Within r²SCAN, Ti5Cu8Ga3 (P4/mmm) is found to have a heat of formation of -0.21 eV per atom.

Al3OF7 (Pmn21) was studied in r²SCAN, where its heat of formation equals -3.71 eV per atom.